DFT results

Compound  Space group  Method  Result
PdV2F12  P-1  r2SCAN+U+rVV10  barrier to sliding 7.13 meV/Å²
Zr2CI2  #164  r2SCAN+rVV10  barrier to sliding 1.77 meV/Å²; barrier to sliding, at the harder gap if there are two 1.77 meV/Å²
TaSc6Te7I7  #155  r2SCAN+D4  barrier to sliding 0.12 meV/Å²; barrier to sliding, at the harder gap if there are two 0.35 meV/Å²
Ir3Pt3TlNa2B7N7Te12  #143  r2SCAN+rVV10  barrier to sliding 0.50 meV/Å²